[mBJ] Mg2HgO3 [Immm]: calculated lowest direct band-gap energy E_dir = 2.431 eV
[PBEsol] ordered Sn0.5Ge1.5SiN4 [Pm, monoclinic], sheared by +6.75% between the [001] and [010] axes: calculated lowest direct band-gap energy E_dir = 2.171 eV